{"formula": "CoNi5", "sg": "Cmmm", "case": "(010) surface, 10.4 Å film", "xc": "HSE06 hybrid DFT", "remark": "doubtful: the run may have ended in a false, metastable or unconverged electronic or spin state", "work function φ [eV]": 4.39}
{"formula": "monoclinic CoAg3Cu2 (100)", "sg": "C2/m, No. 12", "case": "film 12.3 angstroms in thickness", "xc": "vdW-DF-C09", "work function φ [eV]": 4.38}
{"formula": "Sn2Te2Se", "case": "Br substituting for Se in a sheet, 1 in 7", "xc": "HSE06 hybrid DFT", "work function φ [eV]": 4.92}
{"formula": "pyrite-type GeN2 (110)", "sg": "Pa-3, No. 205", "case": "film 8.3 angstroms in thickness", "xc": "DFT-LDA", "work function φ [eV]": 5.31}
{"formula": "monoclinic Pd2Au8Ag (001)", "sg": "C2/m, No. 12", "case": "film 12.3 angstroms in thickness", "xc": "DFT (PBEsol)", "work function φ [eV]": 5.02}
{"formula": "CuGeO3", "case": "Cr(Cu) in a sheet, site fraction 1/6", "xc": "DFT (PBEsol)", "remark": "doubtful", "work function φ [eV]": 5.76}
{"formula": "tetragonal Hf3Si2 (100)", "sg": "P4/mbm, No. 127", "case": "film 7.0 angstroms in thickness", "xc": "r2SCAN meta-GGA", "work function φ [eV]": 3.85}
{"formula": "monoclinic Ta10Nb (001)", "sg": "C2/m, No. 12", "case": "film 14.2 angstroms in thickness", "xc": "SG4", "work function φ [eV]": 3.69}
{"formula": "cubic RuPdP (110)", "sg": "F-43m, No. 216", "case": "film 9.8 angstroms in thickness", "xc": "r2SCAN meta-GGA", "work function φ [eV]": 4.73}
{"formula": "Y6Al2C", "case": "(111)-cut slab, thickness ≈ 11 Å, indices referred to the ordered cell, Sn substituted for the outermost Al", "xc": "DFT-LDA", "work function φ [eV]": 3.77}
{"formula": "Nb3MoRu2", "case": "(010)-cut slab, film thickness ~13 Å, {110}-oriented with respect to the parent cubic axes, Ir in place of the outermost Ru", "xc": "DFT-LDA", "work function φ [eV]": 4.72}
{"formula": "HgSnBi2", "case": "(11-20)-cut slab, film thickness ~9 Å, {110}-oriented with respect to the parent cubic axes, Cd in place of the outermost Hg", "xc": "AM05", "work function φ [eV]": 4.07}
{"formula": "tetragonal Ru2Rh2NiAl5 (110)", "sg": "P4mm, No. 99", "case": "film 6.3 angstroms in thickness", "xc": "HSE06 hybrid DFT", "work function φ [eV]": 4.78}
{"formula": "Au2Cu8Si", "sg": "C2/m", "case": "(100) surface, 12.7 Å film", "xc": "r2SCAN meta-GGA", "work function φ [eV]": 4.64}
{"formula": "cubic MgYPdAg (110)", "sg": "F-43m, No. 216", "case": "film 7.2 angstroms in thickness", "xc": "r2SCAN meta-GGA", "work function φ [eV]": 3.49}
{"formula": "tetragonal IrPtNi3Al5 (110)", "sg": "P4mm, No. 99", "case": "film 6.2 angstroms in thickness", "xc": "r2SCAN meta-GGA", "work function φ [eV]": 4.92}